| compound | system | functional | remark | ΔBE (Hf 4f, Fermi-referenced solid minus vacuum-referenced HfF<sub>4</sub> gas) [eV] |
|---|---|---|---|---|
| TiN(001)/monoclinic HfO<sub>2</sub>(010)/TiN(001) capacitor with excess oxygen (7.5 atoms/nm²) | Hf atom (bonded to 6 O at 2.02 to 2.19 Å; 2.0 Å from the defect's centre; 3.4 Å into the monoclinic HfO2(010) from the electrode's outer plane) at an O vacancy (4.1 Å into the monoclinic HfO2(010) from the electrode's outer plane) in a stack | PBEsol ΔSCF on r²SCAN geometries | atoms' shifts narrowly missed their lab check; one small model of the interface; includes a wider rearrangement of the stack; atoms move off their sites; the defect has rebonded away from its first site; a lower structure may be missing; the oxide's binding energies are probably too high | -8.55 |
| orthorhombic Hf0.5Zr0.5O2 between W(001) electrodes | Hf atom (bonded to 1 H at 2.04 Å and 6 O at 2.06 to 2.26 Å; bonded to the added H; 2.9 Å into the orthorhombic Hf0.5Zr0.5O2 from the electrode's outer plane that the polarization points towards) at interstitial H (1.4 Å outside the electrode's outer plane that the polarization points towards) in a stack | LAK ΔSCF on r²SCAN geometries | atoms' shifts narrowly missed their lab check; one small model of the interface; a final state screened by an electron from the metal, up to 1 eV under the poorly screened one; the oxide's binding energies are probably too high | -8.65 |